When SrPdS₂O in Cmcm is calculated with rMS-RPBEl, the DOS within ~0.2 eV of EF is 0.409 states/eV per atom.
We ran HSE06 hybrid DFT on Fe7Ni in Pmmm and found that its DOS within ~0.2 eV of EF is 0.365 states/eV per atom, its near-EF spin polarization is -34.34 %, its Hill shear modulus is 55.32 GPa, its Young's modulus E in the Hill approximation is 146.8 GPa, its largest single-site spin moment (m_max) is 3.215 Bohr magnetons and its VRH Poisson's ratio is 0.327.
We ran DFT (PBEsol) on MoFe2B4 in Immm and found that its DOS within ~0.2 eV of EF is 0.534 states/eV per atom, its near-EF spin polarization is -61.95 % and its largest single-site spin moment (m_max) is 0.716 Bohr magnetons.
We ran AM05 on NiRuF₆ in P312 (under uniaxial strain of -3% in the [11̄00] direction) and found that its DOS within ~0.2 eV of EF is 0.588 states/eV per atom, its near-EF spin polarization is -99.41 % and its largest single-site spin moment (m_max) is 1.641 Bohr magnetons.
We ran r²SCAN+rVV10 on Sn4SiC5 in R3m (on the lattice of Ge4SiC5) and found that its DOS within ~0.2 eV of EF is 0.232 states/eV per atom.
We ran r2SCAN meta-GGA on TaCu₃ in Fm3̄m and found that its DOS within ~0.2 eV of EF is 0.356 states/eV per atom and its avg. Fermi velocity vF is 4.756 10⁵ m/s.
We ran r2SCAN meta-GGA on Mo₃Pt₃Co₂ in Pmm2 (shear strain of +1.5% between the [001] and [100] directions) and found that its DOS within ~0.2 eV of EF is 0.773 states/eV per atom, its near-EF spin polarization is -20.54 % and its largest single-site spin moment (m_max) is 1.823 Bohr magnetons.
When Lu₂AuCu in Pmc2₁ is calculated with PBEsol+D3(BJ), the DOS within ~0.2 eV of EF is 0.737 states/eV per atom.
We ran DFT (PBEsol) on Pb4SSe2Te in I-42m (on the lattice of Hg4SSe2Te) and found that its DOS within ~0.2 eV of EF is 0.303 states/eV per atom.
When CaPt₂GaSn in P4/nmm is calculated with DFT (PBEsol), the DOS within ~0.2 eV of EF is 0.551 states/eV per atom.
When 2H-niobium diselenide in P6₃/mmc (under uniaxial strain of +1.5% in the [11̄00] direction) is calculated with rVV10, the DOS within ~0.2 eV of EF is 1.021 states/eV per atom, the strain energy Es is 1.652 meV/atom and the uniaxial stress (tension positive) is 1.654 GPa.
We ran DFT (PBEsol) on Cs2RhCl2Br4 in I4/mmm and found that its DOS within ~0.2 eV of EF is 0.960 states/eV per atom, its near-EF spin polarization is -49.44 % and its largest single-site spin moment (m_max) is 0.438 Bohr magnetons.
When Ti₂CrRuN₄ in P6̄m2 is calculated with r2SCAN meta-GGA, the DOS within ~0.2 eV of EF is 0.599 states/eV per atom.
We ran DFT (PBEsol) on Pt₃Ge in P6₃/mmc (at the lattice parameters of Ni₃Ge) and found that its DOS within ~0.2 eV of EF is 0.438 states/eV per atom.
We ran SCAN+rVV10 on NbMo₂Se₄Te₂ in P6̄m2 and found that its DOS within ~0.2 eV of EF is 0.232 states/eV per atom, its near-EF spin polarization is -3.62 % and its largest single-site spin moment (m_max) is 0.378 Bohr magnetons.
When Ba₂C₂Br in C2/c (at the lattice parameters of Ba₂C₂I) is calculated with DFT (PBEsol), the DOS within ~0.2 eV of EF is 0.436 states/eV per atom.